{"formula": "4H-silicon carbide", "case": "Ni-on-C substitution (NiC), 4H polytype, quasi-cubic C site, charge q = 0, defect density 1 × 10²⁰ cm⁻³", "xc": "HSE06 (partly with r2SCAN force constants) + T-matrix and Boltzmann transport", "remark": "the same calculation in r2SCAN missed its lab check; from a small supercell, whose images affect the defect strongly", "mean phonon scattering rate at 2 THz due solely to defect-induced IFC changes [ns⁻¹]": 3.3, "mean phonon scattering rate at 3 THz due solely to defect-induced IFC changes [ns⁻¹]": 32, "mean phonon scattering rate at 4 THz due solely to defect-induced IFC changes [ns⁻¹]": 250, "mean phonon scattering rate at 6 THz due solely to defect-induced IFC changes [ns⁻¹]": 250, "mean phonon scattering rate at 8 THz due solely to defect-induced IFC changes [ns⁻¹]": 200, "mean phonon scattering rate at 12 THz due solely to defect-induced IFC changes [ns⁻¹]": 140}